crystal & case & method & remark & result \\
\hline
clean Si(111)-2×2 with adatoms & reaction Si2H6(g) → Si2H5* + H* (dissociative adsorption; Si2H5 goes to the Si rest atom and H to the Si adatom) at an adatom and the nearest rest atom (bare Si and bare Si), 1.54 nm² cell & transition-state theory on r2SCAN+rVV10 & this method missed its lab check on barriers; a lower path may exist & log10 of the surface reaction rate constant in s⁻¹, starting from the adsorbed state, at 800 °C 9.3; log10 of the surface reaction rate constant in s⁻¹, starting from the adsorbed state, at 1000 °C 9.7 \\
otherwise hydrogen-covered silicon (001)-(2×1) surface & reaction SiH3CH3(g) → SiH3* + CH3* (dissociative adsorption; SiH3 goes to the Ge atom and CH3 to the Si atom) at the two atoms of one dimer (bare Si and bare Ge), 2.36 nm² cell & transition-state theory on r2SCAN+rVV10 & this method missed its lab check on barriers & log10 of the surface reaction rate constant in s⁻¹, starting from the adsorbed state, at 800 °C 5.5; log10 of the surface reaction rate constant in s⁻¹, starting from the adsorbed state, at 1000 °C 6.6 \\
α-cristobalite SiO2(101) with 4.9 single silanols per nm² & reaction O-TaCl4* + BEt3 → O-TaEtCl3* + BEt2Cl (ligand swap with a co-reactant; following O-H* + TaCl5 → O-TaCl4* + HCl; the grafted Ta is bonded to one O and one OH of the surface), 1.63 nm² cell & transition-state theory on ωB97M-V//r2SCAN+rVV10 & not checked against measurements; a higher saddle may lie on the way & log10 of the surface reaction rate constant in s⁻¹, starting from the adsorbed state, at 100 °C -3.4; log10 of the surface reaction rate constant in s⁻¹, starting from the adsorbed state, at 200 °C 0.0; log10 of the surface reaction rate constant in s⁻¹, starting from the adsorbed state, at 300 °C 2.2; log10 of the surface reaction rate constant in s⁻¹, starting from the adsorbed state, at 400 °C 3.8 \\